TiNa2TeO6 (R3) | r²SCAN | volume: 12 Å³/atom